1. Sc3ZnN (space group Cmcm), (110) surface, 9.4 Å film: r2SCAN meta-GGA N(E) within ~0.2 eV of E_F 0.807 states/eV per atom
2. InAt3 (space group C2/m), sheet, 1 layer: PET-MAD-S 1.6+D3(BJ) (machine-learned potential) cleavage energy E_cl 0.31 J/m^2
3. Ti8Co7Ir (space group I4/mmm): HSE12 net magnetic moment μ 0.46 μ_B/atom
4. Sr3Cu4Al2 (space group C2/m), Y substituting for Sr (15-fold site), 1 in 9: r2SCAN meta-GGA ΔE_sub -0.38 eV
5. (110)-oriented CaY2Au2CuIn3 surface (space group Amm2), 7.1 Å film: HISS (remark: doubtful: it includes the strain energy of another functional's geometry) surface formation energy 1.16 J/m^2
6. (100)-oriented W2Al5 surface (space group P4/mbm), 18.2 Å film: MS0 electron work function 4.53 eV
7. ZrTiMoCu (space group F-43m), neutral Ti_Mo center, 32-atom cell, from the pure elements: r2SCAN meta-GGA formation energy E_f 0.56 eV
8. Ba2IrO3 (space group Immm): BEEF-vdW theoretical energy gap 0.00 eV